According to HSE06 on r2SCAN geometries, an O atom (bonded to 1 In and 2 Ga; 2.02 Å from the defect) at an O vacancy (charge +2; the missing O was bonded to 1 In, 2 Ga and 1 Zn; nearest metals Ga at 2.2 Å, Ga at 2.2 Å, In at 2.3 Å, Zn at 2.7 Å and In at 3.3 Å) in glassy InGaZnO₄ (remark: such values missed their lab check; a learned potential made the glass) has a ¹⁷O C_Q of 4.77 MHz.